Computed values

r²SCAN gives TiW2Au(001) in P4/nmm, No. 129 a surface energy σ of 1.6 J/m².
r2SCAN (on a learned potential's structures, which DFT didn't relax again where its forces were small, with any size correction from that potential's own relaxations) gives NaAg2SbO4 in P4_122, No. 91 (ion: O, by: vacancy, directions: 1) (remark: here with no correction for the supercell's size) an activation energy for oxygen migration by the vacancy mechanism along the most favourable path of 0.87 eV.
r²SCAN predicts that BaZn3(NH2)3ClF4 in P1, No. 1 has a V/N of 13 Å³/atom.
HSE06 predicts that Y4Hf3N8 in P4_132, No. 213 has a calculated electronic band gap of 1.8 eV.
r2SCAN+rVV10 gives Tl3LuInAlCl18 in P21212 a shear elastic modulus of 6 GPa and a Young's modulus of elasticity of 16 GPa.
r²SCAN gives the (001) surface of Sc2Pt in Pnma a workfunction of 3.1 eV.
r²SCAN predicts that the (11-20) surface of Nb12SnSi5C6 in P-62m has a surface energy σ of 2.0 J/m².
r2SCAN+rVV10 gives Rh3Pt3Sn2Bi4 in P-3m1 a V/N of 21 Å³/atom.
PBEsol against the same mixture relaxed again predicts that Ti2BO in Cmcm, No. 63 (compare: mixture) has a PBEsol energy relative to the mixture of competing phases of 42 meV per atom.
r²SCAN predicts that HgBeTe2 in P-4m2 has a bulk elastic modulus of 49 GPa.
r2SCAN+rVV10 gives ZnVReO7 in P-3, No. 147 a density of 5.56 g/cm³ and an E_coh per atom of 5.46 eV/atom.
PBE0 gives ordered Ba2.5Sr0.5MgSi2O8 in P2/c, No. 13 a calculated electronic band gap of 7.3 eV.
PBEsol predicts that RbYTi2O6 in P4/mmm, No. 123 has a magnetic moment of 0.0 Bohr magnetons per atom.
r²SCAN gives a (2-10)-oriented surface of Ba24HgHf5O34(O2) in P1, No. 1 a surface energy σ of 0.6 J/m².
r²SCAN predicts that Zr2ReAl3 in P63/mmc has a shear elastic modulus of 99 GPa and a Young's modulus of elasticity of 244 GPa.
r2SCAN+U predicts that Tl2Cr3O12 in R-3 has a bulk elastic modulus of 21 GPa.